## 2H-tungsten disulphide in P6_3/mmc, Nb–N defect pair (Nb_W–N_S), 2H polytype, at the measured lattice, charge 0, Cs symmetry, local vibrational mode: the highest of 5
DFT (r2SCAN) results
vibrational frequency in the harmonic approximation: 634 cm^-1
harmonic wavenumber after ¹⁴N → ¹⁵N isotopic substitution at the defect N atom: 614 cm^-1

## heavily doped GaAs (F-43m) with 3.12% substitution of As by Sn ([Sn] = 6.9×10²⁰ cm⁻³), neutral dopants arranged periodically, fixed undoped r2SCAN cell, without spin-orbit interaction
HSE06 on r2SCAN geometries results
remark: not checked against measurements; the mass is rough, as the band is strongly mixed
Fermi velocity relative to that of the undoped band, corrected for supercell zone folding: 1.02

## alpha-gallium(III) nitride, Ge–F defect pair (Ge_Ga–F_N), net magnetization 1 μB (q = +2), 0 μB (q = +1)
HISS results
remark: one charge is never the lowest (negative U); the pair isn't bound at some charges; this method missed its lab check
transition level ε(2+/+) measured from the VBM: 1.87 eV
transition level ε(2+/+) measured down from the CBM: 2.19 eV

## bare r-TiO2(110) (rutile phase), surface Ti atom (bonded to 5 O, and to O of the adsorbate; 1.2 Å below the adsorbate-free surface's top heavy atom; one of 2 alike) beside reacted acetylacetone (enol) (split into C5H7O2 (on Ti) and H (on O)), 0.87 nm⁻² coverage
HSE06 ΔSCF on r2SCAN+rVV10 geometries results
remark: other products may be lower; less sure, as electrons probably drifted into a level that the hole pulls down; less sure for a transition metal in a compound
Ti 2p3/2 BE shift from the substrate signal: 0.25 eV

## interstitial F at the coincidence interface of C54 TiSi2(001) with Si-terminated 3C-SiC(111), one solute in every 0.59 nm², 3:7 surface cells coincident, 10.7° twist, SiC lattice strained by 1.6% and 1%, axes ordered from a (shortest) to c (longest)
DFT (PBEsol) results
remark: the same calculation in r2SCAN missed its lab check; an idealized interface, with no sites tried inside the SiC; may depend strongly on the coverage
Rice-Wang embrittlement energy per solute atom, signed negative for embrittlers and positive for cohesion enhancers, solute ending up on the TiSi2 fracture surface: -3.17 eV

## cubic aluminum (Al) in Fm-3m, Hf diffusion by exchange with a vacancy, occupying the Al lattice site, associated with a missing Al atom
optB86b-vdW on r2SCAN geometries results
remark: the same calculation in r2SCAN missed its lab check on differences between solutes
activation energy of diffusion with equilibrium vacancies: 1.81 eV
E_a for diffusion at constant c_v: 1.29 eV

## aqueous dissociation ([Hg(NH2OH)(H2O)5]^2+ = [Hg(NH2OH)(OH)(H2O)2]^+ + 2 H2O + H^+), ligand, in any protonation state: hydroxylamine
DLPNO-CCSD(T)/CBS//B3LYP-D4 plus ωB97M-V/SMD solvation with no outer waters and a literature proton hydration energy results
remark: the same calculation in ωB97M-V/SMD missed its lab check; the method's mean absolute error on like measurements is 4.4 log units
acidity constant pK_a at 25 °C: -5.6

## Au(111) (clean surface), ordered monolayer of the carboxylic acid C3H6O2 (R-COOH → RCOO* + ½ H2, R = ethyl), molecules packed at 4.58 per nm², 1 to a cell
r2SCAN+rVV10 on rev-vdW-DF2 geometries results
remark: not checked against measurements; without the herringbone reconstruction
energy change per molecule on reaction of the gas with the uncoated surface (negative if energy is released): 0.00 eV
work function of the unfunctionalized surface: 5.25 eV